{"formula": "Mg4ZnSe5", "sg": "R-3m", "xc": "MACE-MPA-0 (machine-learned potential)", "volume [Å³/atom]": 21}